Relaxed structures from a DFT study of interstitial B at the coincidence interface of RuAl(110) with O-terminated α-quartz SiO2(0001)

They can include metastable forms and reference structures, such as a clean host or a free molecule. Learned potentials proposed many of the starting structures, and made any amorphous part.

A slab (Al66O72Ru66Si30), relaxed in r2SCAN with the first 38 atoms held:
234
Lattice="0 8.4365 0 -14.9137 0 0 0 0 36.77" pbc="T T F"
Si -7.204 1.386 15.148
Si -12.244 1.448 15.185
Si -4.684 5.603 15.159
Si -9.737 5.685 15.162
Si -14.626 5.866 15.25
Si -2.287 1.564 15.309
O -5.94 1.934 15.997
O -3.353 5.96 16.013
O -13.342 0.714 16.137
O -10.944 1.733 16.104
O -10.786 4.905 16.141
O -5.75 5.009 16.231
O -13.321 6.007 16.181
O -8.534 6.11 16.173
O -8.107 0.61 16.287
O -1.005 1.626 16.315
O -3.445 1.168 16.419
O -0.766 5.387 16.441
Al -2.356 5.418 17.439
Al -5.171 1.172 17.478
Al -14.395 1.254 17.497
Ru -10.044 3.383 17.598
Ru -6.549 3.363 17.613
Al -11.093 0.989 17.743
Al -8.234 5.227 17.739
Al -11.251 5.661 17.727
Ru -9.485 7.542 17.656
Ru -12.856 7.611 17.681
Ru -3.693 7.573 17.708
Al -8.305 1.555 17.815
Ru -0.801 3.388 17.809
Al -14.129 5.356 17.78
Ru -6.838 7.683 17.772
Al -2.236 1.227 17.909
Ru -3.743 3.349 17.896
Al -5.337 5.646 17.859
Ru -0.823 7.485 17.901
Ru -12.723 3.238 17.984
O -13.851 2.837 6.517
O -3.94 2.79 6.52
O -1.363 6.989 6.505
O -8.907 2.72 6.586
O -11.407 6.956 6.597
O -6.419 6.984 6.592
O -14.808 1.983 7.497
O -4.861 2.013 7.595
O -12.311 6.102 7.625
O -2.321 6.217 7.551
O -9.785 1.904 7.669
O -7.321 6.194 7.673
Si -13.894 3.189 8.094
Si -8.885 3.176 8.137
Si -3.903 3.239 8.072
Si -6.386 7.439 8.143
Si -1.371 7.437 8.057
Si -11.424 7.354 8.165
O -2.025 0.365 8.55
O -9.603 4.502 8.648
O -4.53 4.609 8.582
O -12.162 0.228 8.694
O -7.047 0.356 8.652
O -14.596 4.506 8.655
O -2.671 2.876 9.045
O -12.681 2.799 9.082
O -7.62 2.885 9.1
O -10.179 7.028 9.141
O -5.139 7.108 9.112
O -0.158 7.074 9.058
Si -2.125 1.498 9.686
Si -14.579 5.692 9.74
Si -4.608 5.717 9.746
Si -12.166 1.428 9.769
Si -7.102 1.506 9.776
Si -9.632 5.644 9.784
O -10.678 1.659 10.346
O -13.098 5.897 10.349
O -0.685 1.806 10.356
O -8.163 5.869 10.413
O -3.164 5.987 10.425
O -5.651 1.749 10.45
O -3.145 0.978 10.832
O -8.156 1.051 10.916
O -5.642 5.191 10.875
O -13.167 1.052 10.992
O -10.643 5.183 10.966
O -0.664 5.325 10.96
Si -4.582 1.187 11.531
Si -9.639 1.252 11.516
Si -7.1 5.387 11.538
Si -14.644 1.339 11.579
Si -12.116 5.462 11.561
Si -2.138 5.507 11.582
O -5.074 8.215 12.142
O -0.334 0.001 12.245
O -7.546 3.987 12.212
O -2.606 4.081 12.176
O -10.071 8.3 12.213
O -12.646 4.135 12.306
O -9.653 2.457 12.591
O -12.093 6.668 12.632
O -4.419 2.252 12.74
O -14.619 2.487 12.718
O -7.03 6.534 12.672
O -2.111 6.602 12.781
Si -8.616 3.459 13.312
Si -3.534 3.455 13.337
Si -6.039 7.633 13.307
Si -11.106 7.739 13.321
Si -13.642 3.555 13.438
Si -1.216 7.783 13.425
O -6.902 0.408 13.913
O -11.974 0.524 13.894
O -4.506 4.581 13.928
O -9.375 4.741 13.912
O -14.522 4.74 14.098
O -2.161 0.431 14.164
O -7.92 2.687 14.529
O -5.181 6.995 14.502
O -10.321 7.053 14.541
O -12.827 2.853 14.633
O -2.596 2.951 14.567
O -0.221 7.22 14.565
Ru -12.732 1.353 19.646
Ru -6.72 1.247 19.704
Ru -3.728 5.44 19.714
Ru -9.723 5.491 19.737
Ru -0.832 5.542 19.742
Ru -0.735 1.231 19.794
Ru -9.738 1.258 19.776
Ru -3.825 1.293 19.783
Al -8.24 3.375 19.763
Ru -12.698 5.438 19.756
Ru -6.781 5.498 19.779
Al -11.219 7.582 19.754
Al -5.237 7.584 19.806
Al -14.321 3.421 19.927
Al -11.097 3.401 19.913
Al -5.336 3.4 19.855
Al -2.231 3.351 19.894
Al -14.136 7.592 19.852
Al -8.26 7.598 19.859
Al -2.352 7.636 19.881
Al -8.212 1.246 21.876
Al -14.181 1.266 21.905
Al -11.235 1.276 21.884
Al -5.292 1.275 21.916
Al -2.29 1.259 21.892
Ru -12.708 3.38 21.916
Ru -9.684 3.366 21.947
Ru -6.785 3.384 21.922
Ru -3.786 3.369 21.915
Al -14.215 5.49 21.883
Al -11.201 5.478 21.892
Al -8.256 5.507 21.903
Al -5.248 5.478 21.877
Al -2.298 5.49 21.911
Ru -12.694 7.591 21.889
Ru -9.744 7.602 21.91
Ru -6.738 7.588 21.925
Ru -3.791 7.595 21.932
Ru -0.783 7.593 21.912
Ru -0.799 3.373 21.969
Ru -12.715 1.236 24.008
Ru -9.726 1.266 24.011
Ru -6.76 1.28 24.033
Ru -3.771 1.254 24.015
Ru -0.786 1.269 24.003
Al -14.155 3.372 24.025
Al -11.223 3.373 24.006
Al -5.26 3.37 24.027
Al -2.327 3.375 24.022
Ru -12.722 5.509 24
Ru -9.729 5.479 24.025
Ru -6.746 5.467 24.02
Ru -3.782 5.496 24.019
Ru -0.783 5.479 24.004
Al -14.222 7.592 24.01
Al -11.21 7.591 24.019
Al -8.248 7.59 24.03
Al -2.259 7.59 24.034
Al -8.263 3.375 24.107
Al -5.271 7.595 24.056
Al -11.225 1.251 26.033
Al -11.239 5.5 26.03
Al -8.239 1.245 26.094
Al -2.265 1.249 26.107
Al -14.217 1.285 26.089
Al -5.246 1.26 26.127
Ru -3.793 3.375 26.142
Ru -0.802 3.375 26.061
Al -14.212 5.463 26.09
Al -8.226 5.507 26.088
Al -5.251 5.49 26.13
Al -2.266 5.499 26.107
Ru -3.732 7.592 26.142
Ru -12.661 3.373 26.151
Ru -6.786 3.374 26.202
Ru -12.752 7.594 26.209
Ru -9.813 7.591 26.226
Ru -6.765 7.595 26.164
Ru -0.7 7.591 26.214
Ru -9.771 3.381 26.361
Ru -9.768 1.291 28.135
Al -14.336 3.372 28.079
Al -2.234 3.373 28.114
Ru -9.768 5.459 28.126
Ru -0.774 1.227 28.238
Ru -12.61 1.394 28.161
Al -5.242 3.374 28.196
Ru -12.61 5.351 28.162
Ru -0.774 5.518 28.239
Al -8.256 7.594 28.218
Al -5.219 7.592 28.157
Al -2.228 7.591 28.25
Ru -6.739 1.255 28.276
Ru -3.718 1.257 28.321
Ru -6.742 5.494 28.278
Ru -3.719 5.49 28.322
Ru -8.261 3.371 28.396
Ru -14.012 7.591 28.435
Ru -11.419 7.588 28.435
Ru -12.584 3.37 29.845
Al -5.241 1.233 30.143
Al -5.243 5.513 30.143
Al -14.119 1.193 30.161
Al -8.338 1.389 30.167
Al -2.263 1.785 30.242
Al -2.263 4.959 30.241
Al -8.345 5.35 30.164
Al -14.117 5.551 30.161
Al -11.161 1.169 30.255
Ru -0.453 3.372 30.344
Al -11.156 5.568 30.253
Ru -9.623 7.59 30.272

A slab (Al66BO72Ru66Si30, net moment 2.7 μB), relaxed in r2SCAN with the first 38 atoms held:
235
Lattice="0 8.4365 0 -14.9137 0 0 0 0 36.77" pbc="T T F"
Si -7.204 1.386 15.148
Si -12.244 1.448 15.185
Si -4.684 5.603 15.159
Si -9.737 5.685 15.162
Si -14.626 5.866 15.25
Si -2.287 1.564 15.309
O -5.94 1.934 15.997
O -3.353 5.96 16.013
O -13.342 0.714 16.137
O -10.944 1.733 16.104
O -10.786 4.905 16.141
O -5.75 5.009 16.231
O -13.321 6.007 16.181
O -8.534 6.11 16.173
O -8.107 0.61 16.287
O -1.005 1.626 16.315
O -3.445 1.168 16.419
O -0.766 5.387 16.441
Al -2.356 5.418 17.439
Al -5.171 1.172 17.478
Al -14.395 1.254 17.497
Ru -10.044 3.383 17.598
Ru -6.549 3.363 17.613
Al -11.093 0.989 17.743
Al -8.234 5.227 17.739
Al -11.251 5.661 17.727
Ru -9.485 7.542 17.656
Ru -12.856 7.611 17.681
Ru -3.693 7.573 17.708
Al -8.305 1.555 17.815
Ru -0.801 3.388 17.809
Al -14.129 5.356 17.78
Ru -6.838 7.683 17.772
Al -2.236 1.227 17.909
Ru -3.743 3.349 17.896
Al -5.337 5.646 17.859
Ru -0.823 7.485 17.901
Ru -12.723 3.238 17.984
O -13.852 2.838 6.517
O -3.94 2.79 6.52
O -1.364 6.989 6.505
O -8.908 2.72 6.586
O -11.407 6.956 6.597
O -6.42 6.984 6.592
O -14.808 1.983 7.497
O -4.862 2.013 7.595
O -12.312 6.102 7.625
O -2.321 6.217 7.552
O -9.785 1.904 7.669
O -7.322 6.194 7.673
Si -13.894 3.189 8.094
Si -8.886 3.176 8.137
Si -3.904 3.239 8.072
Si -6.387 7.439 8.143
Si -1.371 7.437 8.057
Si -11.425 7.354 8.165
O -2.025 0.366 8.55
O -9.603 4.502 8.648
O -4.53 4.609 8.582
O -12.162 0.229 8.694
O -7.047 0.357 8.651
O -14.597 4.506 8.655
O -2.671 2.876 9.045
O -12.681 2.799 9.082
O -7.621 2.885 9.101
O -10.179 7.028 9.141
O -5.139 7.108 9.112
O -0.158 7.074 9.058
Si -2.125 1.498 9.686
Si -14.579 5.693 9.74
Si -4.608 5.717 9.746
Si -12.166 1.429 9.769
Si -7.103 1.506 9.776
Si -9.632 5.644 9.784
O -10.679 1.66 10.346
O -13.098 5.897 10.349
O -0.686 1.807 10.356
O -8.163 5.87 10.413
O -3.164 5.987 10.425
O -5.652 1.749 10.45
O -3.145 0.978 10.831
O -8.157 1.051 10.916
O -5.643 5.191 10.875
O -13.168 1.053 10.992
O -10.644 5.183 10.966
O -0.664 5.326 10.961
Si -4.582 1.187 11.531
Si -9.64 1.251 11.516
Si -7.101 5.387 11.538
Si -14.645 1.339 11.579
Si -12.116 5.461 11.561
Si -2.138 5.508 11.582
O -5.074 8.215 12.142
O -0.335 0 12.245
O -7.547 3.987 12.211
O -2.606 4.08 12.176
O -10.073 8.299 12.212
O -12.647 4.135 12.305
O -9.653 2.456 12.591
O -12.094 6.667 12.633
O -4.42 2.252 12.74
O -14.619 2.486 12.719
O -7.03 6.534 12.672
O -2.112 6.602 12.781
Si -8.616 3.459 13.312
Si -3.534 3.455 13.337
Si -6.039 7.633 13.307
Si -11.106 7.738 13.321
Si -13.642 3.555 13.438
Si -1.216 7.782 13.425
O -6.903 0.408 13.913
O -11.974 0.524 13.895
O -4.506 4.581 13.928
O -9.375 4.741 13.912
O -14.522 4.74 14.098
O -2.16 0.431 14.164
O -7.92 2.687 14.529
O -5.181 6.995 14.503
O -10.32 7.054 14.541
O -12.827 2.853 14.633
O -2.597 2.951 14.567
O -0.221 7.22 14.565
Ru -12.732 1.354 19.647
Ru -6.72 1.249 19.702
Ru -3.724 5.442 19.714
Ru -9.724 5.492 19.737
Ru -0.83 5.543 19.744
Ru -0.733 1.233 19.796
Ru -9.74 1.259 19.776
Ru -3.823 1.293 19.784
Al -8.246 3.376 19.759
Ru -12.699 5.442 19.759
Ru -6.783 5.498 19.778
Al -11.219 7.583 19.752
Al -5.241 7.585 19.8
Al -14.319 3.423 19.928
Al -11.103 3.403 19.912
Al -5.327 3.402 19.85
Al -2.23 3.352 19.895
Al -14.136 7.594 19.855
Al -8.263 7.599 19.86
Al -2.344 7.638 19.88
Al -8.216 1.247 21.874
Al -14.182 1.266 21.913
Al -11.238 1.278 21.892
Al -5.294 1.276 21.914
Al -2.281 1.257 21.9
Ru -12.712 3.381 21.921
Ru -9.693 3.366 21.939
Ru -6.781 3.383 21.897
Ru -3.777 3.369 21.922
Al -14.216 5.491 21.893
Al -11.203 5.478 21.899
Al -8.259 5.506 21.902
Al -5.249 5.476 21.876
Al -2.289 5.493 21.919
Ru -12.689 7.592 21.896
Ru -9.753 7.603 21.913
Ru -6.74 7.588 21.921
Ru -3.794 7.596 21.915
Ru -0.775 7.594 21.916
Ru -0.797 3.374 21.97
Ru -12.718 1.251 24.024
Ru -9.723 1.28 24.019
Ru -6.763 1.263 24.027
Ru -3.775 1.273 24.012
Ru -0.78 1.259 24.02
Al -14.172 3.373 24.035
Al -11.237 3.374 24.012
Al -8.211 3.378 24.046
Al -5.303 3.372 24.01
Al -2.287 3.376 24.042
Ru -12.722 5.496 24.015
Ru -9.727 5.468 24.033
Ru -6.749 5.489 24.014
Ru -3.784 5.479 24.015
Ru -0.777 5.49 24.021
Al -14.194 7.593 24.027
Al -11.221 7.592 24.039
Al -8.266 7.591 24.026
Al -5.251 7.597 24.031
Al -2.288 7.591 24.002
Al -11.226 1.272 26.04
Al -11.236 5.479 26.04
Al -8.241 1.238 26.108
Al -14.198 1.273 26.128
Al -5.261 1.265 26.126
Al -2.275 1.266 26.105
Ru -3.829 3.376 26.095
Ru -0.747 3.377 26.123
Al -14.193 5.478 26.128
Al -8.231 5.512 26.104
Al -5.265 5.485 26.129
Al -2.276 5.485 26.104
Ru -6.737 7.594 26.123
Ru -3.739 7.593 26.131
Ru -0.782 7.593 26.124
Ru -12.62 3.374 26.217
Ru -9.704 3.377 26.225
Ru -6.835 3.374 26.23
Ru -9.804 7.59 26.23
Ru -12.729 7.595 26.282
Al -2.317 3.374 27.989
B -11.405 7.592 28.005
Ru -9.82 1.128 28.178
Ru -12.62 1.232 28.17
Al -14.187 3.375 28.184
Al -5.242 3.375 28.193
Ru -12.62 5.519 28.172
Ru -9.821 5.621 28.175
Al -8.075 7.594 28.175
Al -5.233 7.593 28.155
Al -2.24 7.594 28.226
Ru -6.76 1.299 28.276
Ru -3.73 1.263 28.318
Ru -0.795 1.287 28.308
Ru -6.76 5.451 28.277
Ru -3.728 5.486 28.319
Ru -0.795 5.463 28.309
Ru -11.037 3.376 28.427
Ru -8.468 3.374 28.442
Ru -14.323 7.593 28.409
Ru -12.398 7.594 30.02
Ru -9.937 7.59 29.952
Al -5.256 1.249 30.14
Al -5.255 5.497 30.139
Al -14.083 1.107 30.219
Al -8.333 1.182 30.158
Al -2.24 1.979 30.236
Al -2.239 4.769 30.237
Al -14.083 5.643 30.221
Al -8.334 5.561 30.157
Al -11.241 1.499 30.327
Ru -12.875 3.375 30.274
Al -11.244 5.252 30.33

A slab (Al66O72Ru66Si30, net moment 1.1 μB), relaxed in r2SCAN with the first 38 atoms held:
234
Lattice="0 8.4365 0 -14.9137 0 0 0 0 36.77" pbc="T T F"
Si -7.204 1.386 15.148
Si -12.244 1.448 15.185
Si -4.684 5.603 15.159
Si -9.737 5.685 15.162
Si -14.626 5.866 15.25
Si -2.287 1.564 15.309
O -5.94 1.934 15.997
O -3.353 5.96 16.013
O -13.342 0.714 16.137
O -10.944 1.733 16.104
O -10.786 4.905 16.141
O -5.75 5.009 16.231
O -13.321 6.007 16.181
O -8.534 6.11 16.173
O -8.107 0.61 16.287
O -1.005 1.626 16.315
O -3.445 1.168 16.419
O -0.766 5.387 16.441
Al -2.356 5.418 17.439
Al -5.171 1.172 17.478
Al -14.395 1.254 17.497
Ru -10.044 3.383 17.598
Ru -6.549 3.363 17.613
Al -11.093 0.989 17.743
Al -8.234 5.227 17.739
Al -11.251 5.661 17.727
Ru -9.485 7.542 17.656
Ru -12.856 7.611 17.681
Ru -3.693 7.573 17.708
Al -8.305 1.555 17.815
Ru -0.801 3.388 17.809
Al -14.129 5.356 17.78
Ru -6.838 7.683 17.772
Al -2.236 1.227 17.909
Ru -3.743 3.349 17.896
Al -5.337 5.646 17.859
Ru -0.823 7.485 17.901
Ru -12.723 3.238 17.984
O -13.851 2.838 6.516
O -3.941 2.79 6.52
O -1.364 6.989 6.505
O -8.907 2.72 6.586
O -11.407 6.956 6.597
O -6.419 6.984 6.592
O -14.807 1.983 7.497
O -4.862 2.013 7.595
O -12.311 6.102 7.625
O -2.321 6.217 7.551
O -9.785 1.904 7.669
O -7.321 6.194 7.673
Si -13.894 3.189 8.094
Si -8.885 3.176 8.137
Si -3.904 3.239 8.072
Si -6.386 7.439 8.143
Si -1.37 7.437 8.057
Si -11.425 7.354 8.165
O -2.024 0.366 8.55
O -9.603 4.502 8.648
O -4.53 4.609 8.582
O -12.162 0.229 8.694
O -7.047 0.357 8.651
O -14.597 4.505 8.655
O -2.671 2.876 9.045
O -12.681 2.799 9.082
O -7.62 2.885 9.101
O -10.179 7.028 9.141
O -5.139 7.108 9.112
O -0.158 7.074 9.058
Si -2.125 1.498 9.686
Si -14.579 5.692 9.74
Si -4.608 5.717 9.746
Si -12.166 1.428 9.769
Si -7.103 1.506 9.776
Si -9.632 5.644 9.784
O -10.678 1.66 10.346
O -13.098 5.897 10.349
O -0.686 1.807 10.356
O -8.163 5.87 10.413
O -3.164 5.987 10.425
O -5.651 1.749 10.45
O -3.145 0.978 10.831
O -8.156 1.051 10.916
O -5.642 5.191 10.875
O -13.168 1.053 10.992
O -10.643 5.183 10.966
O -0.664 5.326 10.961
Si -4.582 1.187 11.531
Si -9.639 1.252 11.516
Si -7.1 5.387 11.538
Si -14.644 1.339 11.579
Si -12.116 5.461 11.561
Si -2.138 5.508 11.582
O -5.074 8.215 12.142
O -0.335 0.001 12.245
O -7.546 3.987 12.211
O -2.606 4.081 12.176
O -10.072 8.299 12.213
O -12.646 4.135 12.306
O -9.653 2.457 12.591
O -12.094 6.668 12.632
O -4.419 2.253 12.74
O -14.619 2.487 12.719
O -7.03 6.534 12.672
O -2.111 6.602 12.781
Si -8.616 3.459 13.312
Si -3.534 3.455 13.337
Si -6.039 7.633 13.307
Si -11.106 7.739 13.321
Si -13.642 3.555 13.438
Si -1.216 7.783 13.425
O -6.902 0.408 13.913
O -11.974 0.524 13.895
O -4.506 4.581 13.928
O -9.375 4.741 13.912
O -14.522 4.74 14.098
O -2.161 0.431 14.164
O -7.92 2.687 14.529
O -5.181 6.995 14.503
O -10.321 7.054 14.541
O -12.827 2.853 14.633
O -2.597 2.951 14.567
O -0.221 7.22 14.566
Ru -12.732 1.354 19.648
Ru -6.72 1.248 19.701
Ru -3.725 5.443 19.714
Ru -9.724 5.492 19.737
Ru -0.831 5.543 19.743
Ru -0.733 1.232 19.795
Ru -9.74 1.259 19.776
Ru -3.823 1.292 19.784
Al -8.245 3.376 19.76
Al -5.326 3.401 19.848
Ru -12.699 5.441 19.759
Ru -6.782 5.498 19.777
Al -11.221 7.583 19.754
Al -5.24 7.584 19.804
Al -14.32 3.422 19.93
Al -11.103 3.402 19.913
Al -2.229 3.352 19.894
Al -14.136 7.593 19.855
Al -8.26 7.599 19.858
Al -2.347 7.638 19.881
Al -8.213 1.248 21.873
Al -14.183 1.266 21.913
Al -11.24 1.277 21.89
Al -5.291 1.275 21.911
Al -2.284 1.257 21.896
Ru -12.711 3.38 21.925
Ru -9.695 3.365 21.942
Ru -6.779 3.383 21.896
Ru -3.778 3.369 21.919
Al -14.217 5.49 21.892
Al -11.205 5.477 21.897
Al -8.257 5.503 21.901
Al -5.248 5.475 21.874
Al -2.292 5.492 21.915
Ru -12.692 7.592 21.896
Ru -9.747 7.602 21.91
Ru -6.741 7.587 21.925
Ru -3.793 7.595 21.925
Ru -0.779 7.593 21.912
Ru -0.798 3.373 21.973
Ru -12.718 1.243 24.026
Ru -9.724 1.28 24.013
Ru -6.758 1.264 24.023
Ru -3.774 1.264 24.012
Ru -0.787 1.263 24.012
Al -14.165 3.373 24.037
Al -11.241 3.374 24.023
Al -8.212 3.377 24.045
Al -5.292 3.372 24.003
Al -2.299 3.375 24.038
Ru -12.723 5.503 24.018
Ru -9.728 5.468 24.027
Ru -6.745 5.487 24.011
Ru -3.783 5.487 24.016
Ru -0.785 5.485 24.014
Al -14.221 7.592 24.022
Al -11.212 7.592 24.023
Al -8.263 7.591 24.034
Al -5.26 7.596 24.049
Al -2.269 7.591 24.023
Al -11.222 1.267 26.037
Al -11.233 5.482 26.037
Al -8.234 1.235 26.091
Al -14.231 1.286 26.1
Al -5.257 1.258 26.125
Al -2.275 1.256 26.105
Ru -3.825 3.375 26.096
Ru -0.758 3.376 26.111
Al -14.226 5.462 26.1
Al -8.224 5.515 26.086
Al -5.261 5.492 26.128
Al -2.276 5.493 26.105
Ru -3.734 7.592 26.138
Ru -9.685 3.377 26.234
Ru -6.812 3.374 26.207
Ru -12.774 7.594 26.242
Ru -9.828 7.591 26.245
Ru -6.755 7.594 26.151
Ru -0.734 7.592 26.202
Ru -12.63 3.372 26.252
Al -2.304 3.374 27.986
Ru -9.781 1.193 28.14
Ru -12.676 1.336 28.14
Ru -12.678 5.413 28.141
Ru -9.78 5.555 28.136
Al -14.325 3.373 28.242
Al -5.249 3.375 28.188
Al -8.148 7.594 28.234
Al -5.225 7.593 28.156
Ru -6.759 1.288 28.259
Ru -3.733 1.267 28.326
Ru -0.809 1.254 28.286
Ru -6.76 5.463 28.26
Ru -3.733 5.481 28.328
Ru -0.807 5.494 28.286
Al -2.248 7.592 28.254
Ru -8.394 3.374 28.438
Ru -14.087 7.593 28.447
Ru -10.966 3.376 28.476
Ru -11.498 7.591 28.481
Al -5.269 1.247 30.134
Al -5.271 5.501 30.134
Al -14.124 1.198 30.154
Al -8.342 1.359 30.163
Al -2.224 1.977 30.223
Ru -12.749 3.373 30.213
Al -2.223 4.768 30.222
Al -8.345 5.387 30.161
Al -14.124 5.546 30.155
Ru -9.695 7.592 30.207
Al -11.228 1.263 30.271
Al -11.227 5.484 30.271

A slab (Al66BO72Ru66Si30, net moment 0.8 μB), relaxed in r2SCAN with the first 38 atoms held:
235
Lattice="0 8.4365 0 -14.9137 0 0 0 0 36.77" pbc="T T F"
Si -7.204 1.386 15.148
Si -12.244 1.448 15.185
Si -4.684 5.603 15.159
Si -9.737 5.685 15.162
Si -14.626 5.866 15.25
Si -2.287 1.564 15.309
O -5.94 1.934 15.997
O -3.353 5.96 16.013
O -13.342 0.714 16.137
O -10.944 1.733 16.104
O -10.786 4.905 16.141
O -5.75 5.009 16.231
O -13.321 6.007 16.181
O -8.534 6.11 16.173
O -8.107 0.61 16.287
O -1.005 1.626 16.315
O -3.445 1.168 16.419
O -0.766 5.387 16.441
Al -2.356 5.418 17.439
Al -5.171 1.172 17.478
Al -14.395 1.254 17.497
Ru -10.044 3.383 17.598
Ru -6.549 3.363 17.613
Al -11.093 0.989 17.743
Al -8.234 5.227 17.739
Al -11.251 5.661 17.727
Ru -9.485 7.542 17.656
Ru -12.856 7.611 17.681
Ru -3.693 7.573 17.708
Al -8.305 1.555 17.815
Ru -0.801 3.388 17.809
Al -14.129 5.356 17.78
Ru -6.838 7.683 17.772
Al -2.236 1.227 17.909
Ru -3.743 3.349 17.896
Al -5.337 5.646 17.859
Ru -0.823 7.485 17.901
Ru -12.723 3.238 17.984
O -13.852 2.837 6.516
O -3.941 2.79 6.52
O -1.364 6.989 6.505
O -8.907 2.72 6.586
O -11.407 6.956 6.597
O -6.419 6.984 6.592
O -14.808 1.983 7.497
O -4.862 2.013 7.595
O -12.311 6.102 7.625
O -2.321 6.217 7.551
O -9.785 1.904 7.668
O -7.322 6.194 7.673
Si -13.894 3.189 8.094
Si -8.885 3.176 8.137
Si -3.904 3.239 8.072
Si -6.386 7.439 8.143
Si -1.37 7.437 8.057
Si -11.425 7.354 8.165
O -2.025 0.366 8.549
O -9.603 4.503 8.648
O -4.53 4.609 8.582
O -12.162 0.229 8.694
O -7.047 0.357 8.651
O -14.597 4.505 8.655
O -2.671 2.876 9.045
O -12.681 2.799 9.082
O -7.62 2.885 9.101
O -10.179 7.028 9.141
O -5.139 7.108 9.112
O -0.158 7.074 9.058
Si -2.125 1.498 9.686
Si -14.579 5.692 9.74
Si -4.608 5.717 9.746
Si -12.166 1.428 9.769
Si -7.103 1.506 9.776
Si -9.632 5.644 9.784
O -10.678 1.66 10.346
O -13.098 5.897 10.349
O -0.686 1.807 10.356
O -8.163 5.87 10.413
O -3.164 5.987 10.425
O -5.652 1.749 10.45
O -3.145 0.978 10.831
O -8.156 1.051 10.916
O -5.642 5.191 10.875
O -13.168 1.052 10.992
O -10.643 5.183 10.966
O -0.664 5.326 10.96
Si -4.582 1.187 11.531
Si -9.639 1.252 11.516
Si -7.1 5.387 11.538
Si -14.645 1.339 11.579
Si -12.116 5.461 11.561
Si -2.138 5.508 11.582
O -5.074 8.215 12.142
O -0.335 0.001 12.245
O -7.546 3.987 12.211
O -2.606 4.081 12.176
O -10.072 8.299 12.213
O -12.646 4.135 12.306
O -9.653 2.457 12.591
O -12.094 6.668 12.632
O -4.419 2.253 12.74
O -14.619 2.487 12.719
O -7.03 6.534 12.672
O -2.111 6.602 12.781
Si -8.616 3.459 13.312
Si -3.534 3.455 13.337
Si -6.039 7.633 13.307
Si -11.106 7.739 13.32
Si -13.642 3.555 13.438
Si -1.216 7.783 13.425
O -6.902 0.408 13.913
O -11.974 0.524 13.895
O -4.506 4.581 13.928
O -9.375 4.741 13.912
O -14.522 4.74 14.098
O -2.161 0.431 14.164
O -7.92 2.687 14.529
O -5.181 6.995 14.502
O -10.321 7.053 14.541
O -12.827 2.853 14.633
O -2.597 2.951 14.567
O -0.221 7.22 14.566
Ru -12.733 1.354 19.645
Ru -6.718 1.249 19.705
Ru -3.728 5.444 19.719
Ru -9.722 5.493 19.735
Ru -0.833 5.543 19.742
Al -11.221 7.583 19.75
Ru -0.736 1.233 19.795
Ru -9.738 1.258 19.775
Ru -3.825 1.291 19.788
Al -8.24 3.376 19.763
Ru -12.699 5.44 19.755
Ru -6.78 5.498 19.78
Al -5.238 7.585 19.806
Al -14.323 3.422 19.928
Al -11.099 3.402 19.909
Al -5.327 3.402 19.851
Al -2.236 3.352 19.891
Al -14.138 7.593 19.852
Al -8.255 7.599 19.856
Al -2.351 7.637 19.883
Al -8.207 1.249 21.873
Al -14.185 1.267 21.907
Al -11.238 1.278 21.883
Al -5.292 1.274 21.926
Al -2.29 1.257 21.899
Ru -12.71 3.38 21.913
Ru -9.687 3.365 21.937
Ru -6.773 3.383 21.912
Ru -3.784 3.369 21.923
Al -14.218 5.489 21.886
Al -11.203 5.476 21.892
Al -8.25 5.504 21.902
Al -5.249 5.478 21.887
Al -2.298 5.493 21.918
Ru -12.692 7.591 21.886
Ru -9.744 7.602 21.9
Ru -6.738 7.587 21.927
Ru -3.793 7.596 21.934
Ru -0.783 7.594 21.913
Ru -0.807 3.374 21.966
Ru -12.719 1.242 24.011
Ru -9.716 1.273 24.002
Ru -6.763 1.274 24.044
Ru -3.77 1.258 24.025
Ru -0.788 1.268 24.012
Al -14.175 3.373 24.01
Al -11.229 3.374 23.998
Al -5.266 3.371 24.035
Al -2.319 3.376 24.039
Ru -12.724 5.505 24.003
Ru -9.721 5.475 24.016
Ru -6.748 5.475 24.032
Ru -3.781 5.493 24.028
Ru -0.785 5.481 24.013
Al -14.223 7.592 24.009
Al -11.205 7.592 24.009
Al -8.254 7.59 24.03
Al -2.263 7.591 24.033
Al -8.226 3.378 24.06
Al -5.27 7.596 24.061
Al -11.203 1.247 26.009
Al -11.215 5.5 26.009
Al -14.223 1.283 26.098
Al -8.27 1.25 26.127
Al -5.255 1.26 26.131
Al -2.259 1.254 26.123
Ru -0.783 3.376 26.088
Al -14.218 5.465 26.099
Al -8.261 5.497 26.122
Al -5.261 5.489 26.135
Al -2.261 5.494 26.123
Ru -3.731 7.592 26.144
Ru -12.655 3.372 26.168
Ru -9.757 3.375 26.244
Ru -6.806 3.373 26.215
Ru -3.792 3.375 26.154
Ru -12.748 7.594 26.201
Ru -9.818 7.59 26.22
Ru -6.777 7.594 26.164
Ru -0.711 7.592 26.209
B -11.165 3.379 27.871
Ru -12.591 1.382 28.107
Al -14.309 3.374 28.144
Al -2.227 3.374 28.131
Ru -12.593 5.369 28.109
Ru -9.847 1.36 28.202
Al -5.262 3.374 28.202
Ru -9.847 5.389 28.198
Al -8.283 7.593 28.193
Al -5.229 7.592 28.155
Al -2.234 7.592 28.249
Ru -6.75 1.249 28.279
Ru -0.758 1.218 28.268
Ru -3.729 1.257 28.318
Ru -6.753 5.498 28.281
Ru -3.731 5.49 28.319
Ru -0.758 5.529 28.268
Ru -8.285 3.373 28.417
Ru -14.004 7.594 28.411
Ru -11.429 7.591 28.425
Ru -12.378 3.374 29.855
Al -5.247 1.225 30.148
Al -14.025 1.32 30.146
Al -14.025 5.427 30.146
Al -5.249 5.52 30.149
Al -8.329 1.388 30.178
Al -2.283 1.754 30.237
Al -2.284 4.992 30.237
Al -8.335 5.356 30.179
Al -11.211 1.079 30.318
Al -11.208 5.664 30.319
Ru -9.614 7.591 30.253
Ru -0.508 3.374 30.361
